Computed values

We ran LDA on O8RhSSe (space group Cm) (under 2 GPa) and found that its largest spin moment on one atom is 0.524 μB.
When NaSe2Tb (space group R-3m) ((11-20) plane strained biaxially by +1.5%) is calculated with EV93, the largest spin moment on one atom is 5.741 μB.
When GdCdAsO (space group P4/nmm) (-2.4% biaxial strain in the (001) plane) is calculated with r2SCANh, the largest spin moment on one atom is 6.782 μB.
When Br12OsSe2 (space group C2/m) is calculated with HSE12s, the largest spin moment on one atom is 1.505 μB.
When TiAlO3 (space group Pnma) (+4.5% biaxial strain in the (001) plane) is calculated with HSE06, the largest spin moment on one atom is 0.913 μB.
We ran PBEsol on CrF6Zn (space group R-3) and found that its largest spin moment on one atom is 1.917 μB.
We ran LAK on F6MoPb (space group P312) (+3% strain applied along the [0001] axis) and found that its largest spin moment on one atom is 1.705 μB.
When Sr3NiO4 (space group Pm-3m) is calculated with PBEsol+SOC (remark: not the ground state), the largest spin moment on one atom is 1.472 μB and the largest orbital moment on one atom, in size is 0.284 μB.
We ran HSE06 on Cl4Li2Mn (space group I-42m) (moments aligned ↑↑↓) and found that its largest spin moment on one atom is 4.508 μB and its energy relative to the parallel start is -0.319 meV per Mn atom.
When F2MoOTl (space group P4/mmm) is calculated with MS0 (remark: doubtful), the largest spin moment on one atom is 0.913 μB.
We ran HSE06 on MnO6PbW (space group P312) (udud magnetic order) and found that its largest spin moment on one atom is 2.950 μB.
We ran HSE06 on Pb2MnWO6 (space group P21/c) (remark: not the ground state) and found that its largest spin moment on one atom is 4.438 μB.
We ran PBEsol on CuO8P2Zn2 (space group P-1) ((100) plane strained biaxially by -1.2%) and found that its largest spin moment on one atom is 0.617 μB, its energy relative to the unstrained cell is 1.793 meV/atom and its mean in-plane stress, positive in tension is -1.841 GPa.
When MnSe (space group P-3m1) ((0001) plane strained biaxially by +1%) is calculated with r²SCAN, the largest spin moment on one atom is 4.204 μB.
We ran HSE12s on Cr2PdTe6 (space group P-31m) and found that its largest spin moment on one atom is 3.310 μB.
We ran TPSS on F6NiScTl (space group P312) and found that its largest spin moment on one atom is 1.704 μB.
We ran TASK on Cr2MnO8 (space group P-3) (all spins aligned parallel) and found that its largest spin moment on one atom is 2.983 μB.
We ran r2SCAN0 on Bi2F8Fe (space group C2/m) (ε_biax = +1.5% in the (001) plane, all other strains zero) and found that its largest spin moment on one atom is 3.635 μB.
When BrErS (space group Pmmn) is calculated with HSE06+D3(BJ), the largest spin moment on one atom is 2.958 μB.
We ran PBEsol+U on CdMnTe2 (space group R3m) (remark: not the ground state) and found that its largest spin moment on one atom is 4.512 μB.
When Br3RbTi (space group P63/mmc) is calculated with M06-SX, the largest spin moment on one atom is 0.774 μB.
We ran LAK on MgO5V2 (space group Cmcm) and found that its largest spin moment on one atom is 1.032 μB.
When Ce2In8Pd (space group P4/mmm) (+1.5% strain applied along the [100] axis) is calculated with PBEsol, the largest spin moment on one atom is 0.517 μB, the energy relative to the unstrained cell is 1.584 meV/atom and the uniaxial stress, positive in tension is 1.528 GPa.
When H2Mn2O3 (space group P-3m1) (keeping the H2Zn2O3 lattice) is calculated with r2SCAN+rVV10, the largest spin moment on one atom is 4.527 μB.